| formula | space group | method | result |
|---|---|---|---|
| ErRhSi | Pnma | r²SCAN | energy of formation -1.15 eV/atom |
| La5GdN6 | P1 | r²SCAN | energy of formation -1.56 eV/atom |
| Ag5SbO5 | C2/m | r²SCAN | electrons per atom (filled shells, O 2p) 5.1; band centre from the valence band top (filled shells, O 2p) -3.21 eV |
| cupric nitrate | P-1 | r2SCAN+U+rVV10 | field gradient Vzz (Cu) -20.8 ×10²¹ V/m²; field gradient's asymmetry (Cu) 0.04; quadrupole coupling size (Cu) 111 MHz; highest NQR line (Cu) 55.3 MHz; field gradient Vzz (N) -1.07 ×10²¹ V/m²; field gradient's asymmetry (N) 0.76 |
| ordered Hf0.5Zr0.5AuGa | P-6m2 | r²SCAN | permittivity at 633 nm (ε1) 15; permittivity at 633 nm (ε2) 27 |
| C4H6O2N2 | P21/c | r2SCAN+rVV10 | hole mass (at 2° from [101]) 0.90 m_e; hole mass (along b) 1.9 m_e; hole mass (at 14° from [10−1]) 12 m_e |
| HfPdAl2 | P4/mmm | r²SCAN | interband ε2 (3 eV) 12; interband ε2 (5 eV) 11 |
| Li2Mn(CO3)(PO4) | P21/m | r2SCAN+U | energy of formation -2.21 eV/atom |
| manganese(II) pyrovanadate | P21/c | r2SCAN+U | nearest neighbours (V–O) 1.70 Å; nearest neighbours (Mn–O) 2.10 Å |
| BaMgPd | Pnma | r²SCAN | width of hyperbolic range 0.00 eV; mean interband ε2 from 800 to 2500 nm 35 |
| cobaltic fluoride | C2/m | r2SCAN+U+rVV10 | nearest neighbours (Co–F) 1.85 Å |
| Sr3Ce2UP6 | C2/m | HSE | theoretical band gap 0.00 eV |
| RuRh2Pd | R-3m | r²SCAN | unscreened plasma energy of free electrons 7.71 eV; least unscreened plasma energy over polarisations 6.17 eV; lowest plasmon 9.10 eV; plasmonic quality −ε1/ε2 at 633 nm 1.1; sunlight absorbed by an opaque piece 18 %; daylight through a 10 nm film 11 % |
| Er3CrS6 | Pnnm | r²SCAN | mean electron mass 0.46 m_e |
| C5H16N2O11S2U | P-1 | r2SCAN+rVV10 shifted to the HSE06 gap | onset of direct absorption at 1 per μm 4.16 eV; theoretical onset above band gap 0.02 eV; onset of direct absorption at 10 per μm 4.36 eV; direct absorption at 589 nm 0.00 per μm; efficiency of an ideal solar cell 0.5 μm thick by direct absorption 0.0 % |
| Ta3Cr2Ru | P4/mmm | r²SCAN | states at the Fermi level 0.44 per eV per atom |